C8H9IO2 (space group Cmc21) by r2SCAN+rVV10 -> principal EFG component V_zz at the O site 17.1 ×10²¹ V/m², O-site field-gradient asymmetry parameter 0.67, absolute value of the nuclear quadrupole coupling constant of oxygen 10.6 MHz, O NQR frequency ν_NQR (highest line) 2.95 MHz, principal EFG component V_zz at the I site 116 ×10²¹ V/m², I-site field-gradient asymmetry parameter 0.13
Ca3Mg2Al (space group Cmmm) by DFT (r2SCAN) -> shortest Ca–Al distance 3.22 angstrom, shortest Ca–Mg distance 3.31 angstrom
monoclinic Pd₄Au₃Sn₂ (space group C2/m, #12) by DFT (r2SCAN) -> (ρλ)_max (worst transport axis) 18.7 ×10⁻¹⁶ Ω m²
orthorhombic CeGa (space group Cmcm, #63) by DFT (r2SCAN) -> ratio of absorption cross-section to particle volume for a small sphere suspended in water at wavelengths of 400 to 700 nm 20 μm²/μm³, ratio of absorption cross-section to particle volume for a small sphere suspended in water at wavelengths of 700 to 1350 nm 5.1 μm²/μm³